| Formula | Symmetry | Functional | Remark | Alloy formation enthalpy from the Pm-3m parent compounds Ba3SrO4 and Pb3SrO4 [meV per atom] |
|---|---|---|---|---|
| BaPb2SrO4 | P4/mmm, #123 | DFT-LDA | doubtful: the cell and its end members may not have kept one structure | -17.02 |